DFT-PBEsol gives CdSc3N (Pm-3m) an atomic volume of 17.2 Å^3/atom. r2SCAN+D3(BJ) gives Al$_{5}$As$_{4}$Sb (#160) an atomic volume of 23.8 Å^3/atom.